Relaxed structures from a DFT study of interstitial O near the interface of amorphous ZrO2 on amorphous Al2O3

They can include metastable forms and reference structures, such as a clean host or a free molecule. Learned potentials proposed many of the starting structures, and made any amorphous part.

A periodic cell (Al52O159Zr40, charge -1, net moment 1 μB), relaxed in HSE06:
251
Lattice="11 0 0 0 11 0 0 0 23.5601" pbc="T T T"
O 0.74 4.503 0.139
Zr 0 6.528 0.228
Zr 1.227 9.479 0.289
Zr 4.631 2.138 0.409
O 2.378 0.158 0.473
O 3.901 5.343 0.504
O 9.653 3.016 0.55
O 6.938 7.008 0.731
Zr 8.144 1.728 0.81
Zr 7.859 8.947 1.002
Zr 4.625 9.875 1.005
O 9.719 7.982 1.079
O 8.611 10.857 1.25
O 1.278 7.663 1.438
O 4.312 7.663 1.487
O 0.934 1.901 1.641
O 7.463 4.849 1.585
Zr 5.41 5.681 1.946
O 4.37 0.961 1.969
O 5.016 3.556 2.018
O 6.291 9.903 2.01
O 10.199 5.617 2.082
Zr 0.049 3.734 2.191
O 0.581 9.975 2.208
O 3.186 9.73 2.537
O 7.016 1.552 2.57
Zr 2.117 0.543 2.715
Zr 10.607 8.261 2.909
O 1.669 4.276 3.1
O 8.464 8.978 3.122
Zr 8.401 5.3 3.333
Zr 2.983 7.837 3.259
O 3.946 6.041 3.404
O 6.71 6.602 3.414
Zr 5.258 2.267 3.567
O 9.58 3.568 3.649
Zr 7.433 10.743 3.599
O 1.17 7.147 3.911
O 3.353 1.51 4.095
O 9.146 0.734 4.175
O 7.034 3.893 4.221
O 9.442 6.953 4.303
O 1.059 0.67 4.459
O 6.063 9.495 4.527
Zr 2.814 4.781 4.624
O 4.536 3.765 4.753
Zr 7.509 7.895 4.867
O 10.897 9.037 4.87
Zr 8.396 2.483 5.029
O 6.586 1.347 5.075
O 3.476 8.351 5.112
Zr 10.42 10.85 5.527
O 8.448 9.687 5.65
O 1.832 3.293 5.673
Zr 0.163 7.136 5.74
O 7.578 5.981 5.765
Zr 2.398 1.324 5.962
Zr 5.952 4.665 6.028
O 1.751 5.838 6.051
Zr 4.829 9.381 6.181
O 4.225 0.356 6.303
O 10.063 1.925 6.3
O 10.292 5.407 6.46
O 4.255 5.812 6.475
O 7.824 3.509 6.695
O 6.523 8.252 6.652
O 1.335 10.832 6.793
O 4.995 3.167 7.234
Zr 0.76 4.1 7.223
O 1.089 8.006 7.349
Zr 5.777 1.301 7.581
Zr 8.523 5.333 7.577
Zr 2.942 6.821 7.63
Zr 7.889 9.524 7.631
O 9.958 10.405 7.561
O 7.801 0.762 7.696
O 1.593 2.309 7.946
O 8.967 7.547 7.886
O 6.471 5.214 8.028
O 3.764 8.66 7.962
O 5.858 10.245 7.986
Zr 9.563 1.578 8.271
O 10.053 3.728 8.413
Zr 0.742 9.794 8.422
O 1.641 5.397 8.49
O 3.971 0.914 8.87
Zr 5.146 4.131 9.072
O 6.147 2.316 9.345
O 10.994 0.686 9.526
O 4.138 5.999 9.454
O 8.638 5.582 9.593
O 8.439 9.483 9.635
Zr 4.308 9.987 9.557
Zr 2.271 1.722 9.776
O 3.249 3.59 9.776
O 2.183 10.362 9.807
Zr 9.405 7.503 9.961
O 0.079 8.662 10.021
O 8.986 2.192 10.119
O 5.79 8.491 10.188
O 2.313 7.365 10.282
Zr 2.203 5.312 10.461
Zr 9.644 4.086 10.619
O 0.842 3.781 10.657
O 5.74 10.934 10.758
O 5.622 4.004 11.124
O 10.603 6.097 11.116
Zr 4.49 7.253 11.087
Zr 7.255 9.675 11.234
Zr 5.639 1.862 11.298
Zr 10.146 0.88 11.469
O 3.706 1.585 11.479
Zr 1.544 8.937 11.546
O 3.656 9.075 11.462
O 8.389 7.878 11.621
O 1.28 1.459 11.73
O 8.13 0.449 11.952
O 8.268 4.464 12.14
O 3.252 5.904 12.214
O 6.163 6.573 12.209
O 10.189 2.755 12.256
Al 6.559 4.852 12.281
O 10.914 10.113 12.266
Al 0.885 3.196 12.362
Al 2.715 1.237 12.927
Al 10.776 6.29 12.871
O 1.137 7.465 13.014
O 6.371 2.075 13.137
Al 7.534 7.364 13.146
O 0.663 4.793 13.243
O 6.972 9.12 13.2
O 2.071 10.475 13.361
O 2.193 2.907 13.546
Al 8.039 1.359 13.58
O 9.11 6.341 13.697
O 9.79 0.769 13.832
Al 2.745 6.597 13.813
O 4.164 0.665 13.925
O 6.669 4.734 14.038
Al 0.278 10.684 14.032
Al 8.435 4.588 14.134
O 3.507 8.204 14.164
Al 3.498 10.011 14.42
O 8.642 2.855 14.462
Al 5.543 1.424 14.727
O 4.383 5.942 14.684
O 7.065 0.424 14.795
Al 1.499 4.075 14.847
O 6.766 7.369 14.942
Al 6.858 9.665 14.874
O 0.82 1.197 15.066
Al 10.198 2.129 15.088
Al 4.883 7.598 15.214
Al 5.453 4.73 15.288
O 1.943 5.819 15.263
O 5.152 9.513 15.407
O 10.779 9.657 15.378
O 5.208 3.001 15.51
O 10.806 3.844 15.519
O 8.22 9.17 15.879
O 8.415 5.248 15.992
O 2.914 10.667 15.966
Al 8.202 7.314 16.118
Al 2.162 1.292 16.204
O 2.346 3.157 16.163
O 9.982 7.102 16.381
O 9.578 1.23 16.493
Al 10.213 5.205 16.627
Al 9.284 10.435 16.558
Al 0.044 8.487 16.666
O 5.177 0.876 16.759
O 4.372 7.465 16.898
Al 2.186 6.247 16.999
O 5.866 4.948 17.07
Al 4.354 10.314 17.07
Al 5.462 2.523 17.226
O 1.62 7.947 17.329
O 7.206 2.869 17.549
Al 7.635 4.702 17.551
O 0.656 5.563 17.583
O 7.395 7.187 17.728
Al 8.463 1.665 17.759
O 10.35 9.723 17.807
O 2.448 1.512 17.91
Al 2.507 3.357 17.947
O 8.004 10.98 17.867
O 3.154 5.187 18.04
Al 5.667 7.721 18.034
O 9.526 4.402 18.121
O 5.628 9.491 18.131
O 3.058 10.092 18.427
O 4.368 3.156 18.501
Al 4.857 5.02 18.591
Al 2.138 8.694 18.855
Al 6.98 10.176 19.039
O 1.11 3.578 19.083
O 9.124 2.078 19.309
Al 0.107 5.099 19.261
O 7.6 5.139 19.313
O 5.318 6.611 19.338
Al 2.595 0.539 19.444
Al 10.658 10.391 19.42
Al 8.033 6.976 19.542
O 0.789 0.676 19.72
O 9.772 6.798 19.724
Al 8.795 3.84 19.788
O 7.704 8.791 19.814
O 0.665 8.999 19.834
O 6.673 0.539 20.21
O 2.992 7.931 20.175
O 1.109 6.226 20.275
O 2.671 2.082 20.396
Al 0.902 2.372 20.363
O 5.27 4.418 20.372
Al 3.906 3.254 20.599
O 9.418 10.795 20.565
Al 8.263 1.288 20.702
O 10.267 4.165 20.747
Al 0.021 7.574 20.658
O 3.541 10.745 20.836
O 7.808 3.032 21.041
Al 5.749 6.019 21.099
Al 2.684 6.327 21.068
O 5.565 9.473 21.117
Al 5.202 0.309 21.342
O 7.252 6.934 21.253
Al 3.885 8.982 21.295
O 2.939 4.548 21.386
O 4.987 2.222 21.586
Al 7.077 8.662 21.58
Al 6.352 3.384 21.846
O 4.369 6.895 21.85
O 0.447 2.397 22.105
Al 9.503 10.611 22.338
O 0.121 8.064 22.372
O 8.471 1.024 22.462
O 6.38 4.992 22.528
Al 10.347 3.819 22.591
O 8.448 9.242 22.564
O 2.051 6.398 22.806
O 9.387 5.433 22.944
O 3.197 8.858 23.016
O 0.096 10.905 23.006
O 5.143 0.249 23.143
Al 2.519 4.551 23.163
O 6.129 8.692 23.31
O 2.79 2.775 23.441
Al 1.297 1.52 23.456
O 6.555 2.615 23.49
Al 7.716 5.596 23.505
Al 3.611 7.063 23.495

A periodic cell (Al52O159Zr40, charge -2), relaxed in HSE06:
251
Lattice="11 0 0 0 11 0 0 0 23.5601" pbc="T T T"
O 6.596 2.625 0.025
O 0.719 4.49 0.099
Zr 0.043 6.563 0.138
Al 3.313 7.112 0.097
Zr 4.638 2.16 0.447
Zr 1.217 9.452 0.486
O 2.379 0.151 0.648
O 9.647 3.07 0.555
O 3.695 5.374 0.577
Zr 8.203 1.73 0.868
O 10.379 8.493 0.994
Zr 8.139 8.876 1.073
Zr 4.603 9.878 1.094
O 1.806 7.528 1.241
O 7.117 5.183 1.431
O 4.489 7.694 1.386
O 8.693 10.926 1.425
O 0.915 1.91 1.689
O 6.418 9.785 1.794
O 8.628 7.13 1.925
O 4.427 1.019 2.041
O 4.915 3.598 2.011
Zr 5.149 5.707 2.036
O 10.58 5.817 2.111
Zr 0.08 3.822 2.163
O 0.993 9.699 2.53
O 7.014 1.636 2.626
O 3.456 9.838 2.73
Zr 2.168 0.577 2.791
Zr 10.412 8.013 3.039
Zr 8.283 5.493 3.078
O 1.664 4.204 3.194
Zr 2.753 8.014 3.298
O 8.566 9.132 3.253
O 9.454 3.715 3.443
O 3.71 6.225 3.419
O 6.502 6.646 3.544
Zr 7.447 10.797 3.55
Zr 5.22 2.375 3.611
O 1.063 7.14 4.02
O 9.101 0.851 4.184
O 3.338 1.6 4.152
O 6.967 4.029 4.167
O 9.287 6.909 4.437
O 1.018 0.739 4.481
O 6.013 9.58 4.475
O 4.468 3.965 4.682
Zr 2.695 4.948 4.681
Zr 8.357 2.637 4.936
Zr 7.404 7.947 4.883
O 10.743 8.989 5.007
O 6.51 1.511 5.156
O 3.351 8.457 5.181
Zr 10.367 10.883 5.501
O 8.345 9.861 5.641
O 1.852 3.379 5.751
O 7.421 6.127 5.935
Zr 2.334 1.395 5.992
Zr 5.889 4.775 6.008
Zr 10.949 7.164 6.001
Zr 4.747 9.463 6.15
O 1.627 5.918 6.181
O 4.154 0.424 6.301
O 10.008 2.008 6.286
O 10.216 5.223 6.347
O 4.178 5.911 6.503
O 7.728 3.568 6.638
O 6.488 8.396 6.672
O 1.278 10.875 6.793
O 4.878 3.257 7.202
Zr 0.721 4.144 7.25
O 1.099 8.094 7.438
Zr 5.734 1.427 7.477
Zr 8.486 5.334 7.552
Zr 7.79 9.769 7.576
O 9.903 10.495 7.561
O 7.763 0.869 7.723
Zr 2.883 6.901 7.688
O 9.364 7.367 7.693
O 1.491 2.316 7.968
O 3.766 8.735 7.988
O 5.799 10.388 7.955
O 6.436 5.223 8.082
Zr 9.57 1.637 8.25
O 10.002 3.756 8.448
Zr 0.706 9.874 8.436
O 1.551 5.46 8.561
O 3.912 0.993 8.859
Zr 5.083 4.178 9.058
O 6.097 2.375 9.289
O 10.962 0.708 9.543
O 4.08 6.04 9.46
O 8.379 9.322 9.497
Zr 4.288 10.067 9.544
O 8.616 5.618 9.585
Zr 2.232 1.774 9.784
O 3.185 3.633 9.81
O 2.16 10.405 9.816
Zr 9.463 7.48 9.888
O 0.066 8.709 10.035
O 8.958 2.2 10.128
O 5.762 8.522 10.173
O 2.296 7.409 10.312
Zr 2.127 5.341 10.499
O 0.806 3.743 10.646
Zr 9.619 4.081 10.602
O 5.793 10.965 10.703
O 5.583 4.018 11.116
O 10.658 6.089 11.082
Zr 4.456 7.293 11.075
Zr 5.619 1.885 11.242
Zr 7.264 9.634 11.171
Zr 10.145 0.885 11.473
O 3.699 1.571 11.471
Zr 1.544 8.972 11.547
O 3.654 9.132 11.455
O 8.447 7.872 11.575
O 1.271 1.453 11.746
O 8.171 0.382 11.923
O 8.243 4.463 12.118
O 3.26 5.922 12.21
O 6.171 6.59 12.173
O 10.171 2.76 12.27
Al 6.534 4.869 12.252
O 10.911 10.115 12.272
Al 0.873 3.185 12.359
Al 10.791 6.292 12.849
Al 2.714 1.22 12.921
O 1.139 7.471 13.019
O 6.38 2.028 13.081
Al 7.567 7.355 13.089
O 6.986 9.102 13.141
O 0.698 4.799 13.2
O 2.071 10.456 13.354
Al 8.041 1.325 13.546
O 2.192 2.89 13.54
O 9.124 6.319 13.659
O 9.793 0.752 13.829
Al 2.744 6.589 13.805
O 4.164 0.636 13.902
O 6.657 4.718 14.007
Al 0.283 10.663 14.031
Al 8.425 4.557 14.087
O 3.529 8.187 14.139
O 8.622 2.826 14.447
Al 3.509 9.989 14.399
Al 5.554 1.381 14.686
O 4.39 5.93 14.68
O 7.074 0.387 14.753
Al 1.516 4.037 14.838
Al 6.886 9.625 14.828
O 6.796 7.368 14.896
O 0.826 1.16 15.069
Al 10.192 2.101 15.069
O 1.954 5.779 15.242
Al 4.91 7.582 15.189
Al 5.445 4.695 15.258
O 5.185 9.49 15.379
O 10.802 9.621 15.374
O 5.202 2.961 15.46
O 10.809 3.81 15.452
O 8.252 9.151 15.842
O 8.424 5.217 15.949
O 2.931 10.621 15.95
Al 8.219 7.293 16.089
Al 2.171 1.236 16.214
O 2.339 3.104 16.166
O 10 7.06 16.364
O 9.589 1.196 16.482
Al 9.313 10.4 16.549
Al 10.211 5.146 16.59
O 5.191 0.822 16.703
Al 0.066 8.446 16.664
O 4.411 7.502 16.874
O 5.888 4.911 17.019
Al 2.169 6.173 16.985
Al 4.392 10.252 17.049
Al 5.457 2.464 17.173
O 1.634 7.872 17.318
O 7.204 2.781 17.471
Al 7.651 4.574 17.465
O 0.667 5.437 17.532
O 7.404 7.225 17.693
Al 8.479 1.617 17.754
O 10.382 9.699 17.799
O 2.494 1.451 17.918
Al 2.547 3.301 17.947
O 8.04 10.928 17.878
O 9.543 4.267 18.047
O 3.182 5.141 17.996
Al 5.684 7.72 18.028
O 5.668 9.485 18.19
O 4.4 3.108 18.445
O 3.091 10.023 18.387
Al 4.889 4.983 18.559
Al 2.195 8.62 18.841
O 1.159 3.489 19.124
Al 7.07 10.109 19.08
Al 0.127 5.003 19.222
O 7.603 5.059 19.179
O 9.092 2.045 19.313
O 5.311 6.599 19.304
Al 2.724 0.447 19.45
Al 8.052 6.898 19.44
Al 10.732 10.343 19.422
O 9.802 6.702 19.55
O 0.91 0.578 19.765
Al 8.786 3.812 19.763
O 0.702 8.921 19.775
O 7.755 8.728 19.882
O 1.179 6.174 20.117
O 3.054 7.901 20.17
O 6.731 0.411 20.307
O 5.25 4.42 20.303
O 2.793 1.979 20.423
Al 1.033 2.267 20.401
Al 0.03 7.466 20.519
Al 3.982 3.208 20.635
O 9.501 10.804 20.562
Al 8.293 1.266 20.739
O 10.226 4.212 20.734
O 3.773 10.603 20.77
Al 2.709 6.284 21.017
O 7.82 3.02 21.056
Al 5.698 5.999 21.08
O 7.309 6.756 21.09
O 2.964 4.49 21.371
Al 3.997 8.823 21.393
Al 5.32 0.177 21.47
O 5.703 9.301 21.635
O 5.072 2.225 21.651
Al 7.273 8.436 21.712
O 4.33 6.892 21.899
Al 6.427 3.37 21.963
O 0.46 2.392 22.094
O 10.968 7.918 22.2
Al 9.614 10.649 22.328
O 8.567 1.054 22.499
O 6.318 5.011 22.508
Al 10.315 3.838 22.571
O 8.501 9.362 22.623
O 1.954 6.343 22.652
O 9.36 5.477 23.004
Al 2.473 4.514 23.118
O 3.173 8.903 23.051
O 0.178 10.928 23.058
O 5.126 0.272 23.241
O 2.779 2.739 23.44
Al 7.626 5.875 23.381
O 7.08 7.564 23.418
Al 1.284 1.5 23.513

A periodic cell (Al52O159Zr40, charge -2), relaxed in HSE06:
251
Lattice="11 0 0 0 11 0 0 0 23.5601" pbc="T T T"
Zr 10.636 6.587 0.116
Al 3.236 7.098 0.12
O 0.651 4.513 0.186
Zr 4.595 2.08 0.392
O 8.553 7.122 0.409
Zr 1.262 9.455 0.442
O 2.403 0.189 0.626
O 9.655 3.028 0.638
O 3.672 5.36 0.592
Zr 8.184 1.737 0.822
Zr 8.1 9.036 0.948
Zr 4.906 9.713 0.987
O 8.933 10.923 0.969
O 10.39 8.529 1.07
O 1.82 7.579 1.345
O 7.251 5.171 1.402
O 4.445 7.598 1.464
O 0.961 1.924 1.734
Zr 5.219 5.612 1.93
O 4.482 1.018 2.031
O 4.966 3.562 1.976
O 6.561 10.074 1.986
O 10.177 5.788 2.075
Zr 0.106 3.784 2.166
O 0.993 9.837 2.515
O 3.545 9.748 2.593
O 7.174 1.604 2.66
Zr 2.294 0.524 2.756
Zr 8.345 5.409 3.112
Zr 10.617 8.289 3.058
O 8.613 9.039 3.099
O 1.661 4.337 3.171
Zr 2.982 7.913 3.186
O 6.74 6.726 3.355
Zr 5.306 2.309 3.547
O 3.931 6.103 3.462
O 9.549 3.682 3.552
Zr 7.456 10.756 3.741
O 1.146 7.173 3.956
O 7.018 3.985 4.126
O 9.204 0.791 4.176
O 3.452 1.524 4.163
O 9.405 6.965 4.351
O 1.138 0.724 4.515
O 6.046 9.48 4.507
O 4.544 3.818 4.718
Zr 2.815 4.854 4.677
Zr 8.419 2.579 4.924
Zr 7.498 7.886 4.872
O 10.861 9.066 4.992
O 6.605 1.393 5.107
O 3.43 8.376 5.151
Zr 10.482 10.945 5.527
O 8.384 9.782 5.61
O 1.885 3.326 5.723
O 7.476 6.044 5.824
Zr 0.141 7.142 5.803
Zr 2.45 1.36 6.003
Zr 5.94 4.667 6.017
O 1.722 5.857 6.11
Zr 4.795 9.363 6.176
O 4.251 0.34 6.323
O 10.062 2 6.291
O 10.265 5.399 6.465
O 4.228 5.804 6.506
O 7.802 3.555 6.611
O 6.525 8.294 6.663
O 1.368 10.875 6.846
O 4.959 3.152 7.218
Zr 0.739 4.108 7.231
O 1.086 8.018 7.397
O 9.961 10.449 7.539
Zr 5.785 1.302 7.558
Zr 8.489 5.363 7.566
Zr 7.882 9.571 7.613
O 7.806 0.787 7.71
Zr 2.924 6.832 7.673
O 8.998 7.565 7.846
O 1.544 2.331 7.977
O 3.771 8.663 7.991
O 5.866 10.266 8.02
O 6.457 5.178 8.054
Zr 9.569 1.601 8.264
O 10.015 3.741 8.423
Zr 0.728 9.815 8.428
O 1.605 5.399 8.52
O 3.936 0.925 8.864
Zr 5.107 4.113 9.061
O 6.123 2.312 9.338
O 10.983 0.689 9.534
O 4.118 5.992 9.455
O 8.63 5.609 9.582
O 8.432 9.479 9.617
Zr 4.299 10.004 9.561
Zr 2.241 1.72 9.785
O 3.216 3.591 9.795
O 2.169 10.364 9.824
Zr 9.405 7.513 9.944
O 0.071 8.672 10.031
O 8.973 2.188 10.115
O 5.783 8.493 10.193
O 2.305 7.365 10.279
Zr 2.171 5.309 10.48
Zr 9.627 4.086 10.605
O 0.817 3.763 10.655
O 5.727 10.936 10.772
O 5.595 4.002 11.119
O 10.609 6.093 11.101
Zr 4.477 7.253 11.078
Zr 7.245 9.668 11.222
Zr 5.615 1.865 11.296
Zr 10.13 0.876 11.472
O 3.683 1.578 11.48
Zr 1.535 8.94 11.548
O 3.647 9.074 11.464
O 8.389 7.877 11.608
O 1.258 1.449 11.74
O 8.123 0.439 11.947
O 8.245 4.458 12.12
O 3.251 5.906 12.216
O 6.156 6.572 12.196
O 10.165 2.755 12.252
Al 6.538 4.851 12.269
O 10.901 10.106 12.27
Al 0.862 3.186 12.362
Al 2.698 1.226 12.93
Al 10.773 6.285 12.859
O 1.131 7.46 13.01
O 6.357 2.065 13.128
Al 7.53 7.358 13.134
O 0.663 4.789 13.224
O 6.97 9.113 13.186
O 2.059 10.465 13.362
O 2.174 2.893 13.542
Al 8.025 1.352 13.571
O 9.106 6.325 13.674
O 9.783 0.766 13.821
Al 2.747 6.592 13.815
O 4.152 0.654 13.917
O 6.656 4.731 14.024
Al 0.265 10.672 14.036
Al 8.421 4.577 14.115
O 3.501 8.198 14.169
Al 3.492 10.001 14.419
O 8.624 2.846 14.453
Al 5.529 1.408 14.73
O 4.383 5.947 14.69
O 7.056 0.413 14.779
Al 1.495 4.058 14.844
O 6.766 7.364 14.928
Al 6.853 9.656 14.862
O 0.804 1.177 15.079
Al 10.18 2.113 15.086
O 1.944 5.8 15.247
Al 4.883 7.599 15.225
Al 5.45 4.731 15.288
O 5.152 9.506 15.401
O 10.77 9.64 15.38
O 5.195 3.001 15.487
O 10.793 3.826 15.489
O 8.211 9.162 15.869
O 8.403 5.238 15.97
O 2.907 10.649 15.96
O 2.346 3.131 16.149
Al 8.187 7.312 16.123
Al 2.155 1.27 16.21
O 9.968 7.093 16.369
O 9.537 1.201 16.475
Al 10.192 5.191 16.595
Al 9.272 10.41 16.571
O 5.175 0.866 16.711
Al 0.036 8.474 16.673
O 4.389 7.48 16.911
Al 2.176 6.224 16.989
O 5.87 4.955 17.062
Al 4.344 10.309 17.081
Al 5.451 2.511 17.198
O 1.614 7.923 17.316
O 7.192 2.847 17.496
Al 7.63 4.671 17.527
O 0.646 5.523 17.523
Al 8.418 1.625 17.74
O 7.383 7.199 17.723
O 10.337 9.71 17.815
O 2.501 1.485 17.903
Al 2.562 3.33 17.928
O 7.989 10.934 17.892
O 3.175 5.185 18.012
O 9.516 4.366 18.084
Al 5.669 7.739 18.059
O 5.622 9.507 18.16
O 3.042 10.076 18.418
O 4.393 3.151 18.467
Al 4.869 5.018 18.606
Al 2.134 8.671 18.85
O 1.158 3.538 19.017
Al 6.993 10.124 19.095
Al 0.129 5.016 19.189
O 9.066 2.059 19.274
O 7.58 5.108 19.285
O 5.362 6.627 19.374
Al 10.652 10.387 19.447
Al 2.586 0.525 19.459
Al 7.972 6.92 19.561
O 0.779 0.688 19.701
O 9.71 6.714 19.679
Al 8.788 3.811 19.764
O 0.648 8.968 19.798
O 7.627 8.696 19.881
O 1.102 6.196 20.144
O 2.98 7.899 20.16
O 6.667 0.477 20.264
O 2.656 2.07 20.403
Al 0.867 2.401 20.366
O 5.18 4.449 20.378
Al 10.976 7.511 20.555
O 9.428 10.824 20.589
Al 8.252 1.289 20.688
Al 3.867 3.248 20.663
O 10.35 3.968 20.656
O 3.543 10.701 20.828
O 7.718 3.054 20.972
Al 2.615 6.31 21.074
Al 5.621 6.041 21.168
O 5.537 9.393 21.229
Al 5.187 0.234 21.364
O 2.867 4.52 21.402
O 7.241 6.854 21.414
Al 3.854 8.896 21.352
O 4.972 2.215 21.617
Al 7.067 8.635 21.724
Al 6.336 3.377 21.904
O 4.251 6.905 21.93
O 0.485 2.363 22.153
O 10.93 7.954 22.235
O 8.608 1.229 22.415
Al 9.561 10.743 22.435
O 8.455 9.402 22.495
Al 10.357 3.711 22.595
O 6.244 5.002 22.577
O 9.36 5.196 22.722
O 1.877 6.358 22.706
O 3.145 8.885 23.047
O 0.23 10.905 23.004
O 5.145 0.206 23.159
Al 2.393 4.554 23.16
Al 7.737 5.771 23.218
Al 1.302 1.483 23.528
O 6.545 2.588 23.527
O 2.765 2.773 23.466
O 6.341 8.584 23.508
